Computed values

MgSb2F8 (C2/m) was studied in rVV10, where its reciprocal of the direction-averaged inverse hole effective mass equals 2.020 m_e, its Hill shear modulus equals 18.18 GPa, its E_VRH equals 48.61 GPa and its Voigt-Reuss-Hill Poisson ratio ν_VRH equals 0.337.